Simulation summary

## SiGe$_{3}$ [R3m, no. 160]
PET-OMAD-S (machine-learned potential) results
energy of formation: 0.01 eV per atom

## Sc$_{3}$InO [Pm$\bar{3}$m, no. 221]
HSE06 results
energy of formation: -1.53 eV per atom

## BeZn$_{4}$Se$_{2}$Te$_{3}$ [R3m, no. 160]
r2SCAN results
energy of formation: -0.63 eV per atom

## RuIrNi$_{3}$Al$_{5}$ [P4mm, no. 99]
LDA results
remark: doubtful: it includes the strain energy of another functional's geometry
energy of formation: -0.73 eV per atom